Simulation summary

With PBE, we obtain for the neutral Cuᵢ defect in orthorhombic Nb₂AsP (Imm2) (36-atom cell) a largest shift of a host atom of 0.250 Å.